DFT results

crystal, space group, case, method, remark, result
CO₃Pd, P2₁/m, -, HSE06+D3, -, heat of formation -0.9 eV per atom
BiGeSbO6, P312, -, HSE, -, heat of formation -1.5 eV per atom
Ga24NbB7N32, P1, -, HSE, -, computed bandgap energy 1.0 eV
Ba₃Cu₃NaP₃, R3m, -, r2SCAN+rVV10, -, computed bandgap energy 0.0 eV
Ge₂P₃RbSi, Pmc2₁, -, HSEsol, -, volume per atom 26 Å^3/atom
MgMo₂O₇ (magnesium dimolybdate), Pa3̄, -, r²SCAN, -, computed lowest direct bandgap 4.05 eV
Ba₂IrO₄, C2/c, (111) slab, r²SCAN, -, E_surf 0.6 J/m^2
SrLuGa3S7, P31c, (11-22) surface, r2SCAN+rVV10, -, E_surf 0.7 J/m^2
WPN, P63mc, interstitial H, "the study of a defect (r2SCAN, against HSE06's band edges)", -, "defect formation energy E_f (EF at midgap, most favorable chemical potentials) 2.25 eV"
Ga₂Ge₂O₇, P2/m, -, r²SCAN, -, density 5.92 g/cm^3
LuPaO4, I41/amd, -, HSE, -, volume per atom 12 Å^3/atom
Se₈TaV₃, P6̄m2, -, r2SCAN+rVV10, the magnetic order is undecided, total magnetic moment per atom 0.1 μB/atom
Ba₂H₂Te, I4/mmm, -, HSE, -, computed bandgap energy 2.5 eV
BeIr₂Mn, Fm3̄m, -, r²SCAN, -, heat of formation -0.5 eV per atom
Be7Al2P2S4Cl6, C222, -, r2SCAN+rVV10, -, total magnetic moment per atom 0.0 μB/atom
As₄SbSiTe₃, P3̄, -, r²SCAN, -, heat of formation -0.1 eV per atom
Al₂Cu₄Y₃, Amm2, -, r²SCAN, -, total magnetic moment per atom 0.0 μB/atom
LiCuMgSe2, P3m1, -, r²SCAN, -, volume per atom 18 Å^3/atom
Bi₂O₄Pt, P4/ncc, -, r2SCAN+rVV10, -, density 10.26 g/cm^3; energy relative to competing phases 39 meV atom⁻¹; cohesive energy 4.33 eV per atom; electronic DOS g(EF) 0.16 per eV per atom
AsBi₂₆MnS₂Se₁₈Th, P1, -, r2SCAN+rVV10, -, G 16 GPa; E 42 GPa
RhTi3V4S14, P3, -, r²SCAN, -, total magnetic moment per atom 0.3 μB/atom
GdO (gadolinium(II) oxide), P6₃/mmc, -, r2SCAN+rVV10, -, total magnetic moment per atom 0.0 μB/atom
RhTe2, Pa-3, -, r2SCAN+rVV10, -, total magnetic moment per atom 0.0 μB/atom
perovskite O₃VY, Pnma, -, r2SCAN+U, -, heat of formation -3.3 eV per atom